First-principles data

According to DFT-r2SCAN, a Br dopant on a Se site in Sc₂S₂Se [Immm] (1 out of 7) has a lattice constant a of 3.771 Å, a lattice constant b of 5.120 Å, a lattice constant c of 11.73 Å, a mean distance from the doped site to its 4 nearest neighbours of 2.845 Å and a change in volume per atom of -0.714 %.

According to DFT-r2SCAN, a neutral Al vacancy (site 1 of 3) in PtAgCuAl₃ [Pmm2] (supercell of 24 atoms) has a density of states within about 0.4 eV of the Fermi level of 0.373 states/eV per atom.

According to DFT-r2SCAN, the (101̄0) surface of Hf₆GaP₂ [P6̄2m] (6.2 Å thick) has a work function of 3.85 eV.

At the DFT-r2SCAN level, Ca₂In₃ [Fdd2] shows a density of states within about 0.2 eV of the Fermi level of 0.418 states/eV per atom.